compound, space group, expt., method, bulk modulus [GPa]
hexagonal Ti, P6₃/mmc, "Ti (hcp, P63/mmc): bulk modulus = 106 GPa", r2SCAN meta-GGA, 117